DFT results

We ran DFT-PBEsol on rhombohedral Ba2Ge6MgN6O6 (R-3) and found that its cell volume per atom is 14.7 Å³/atom.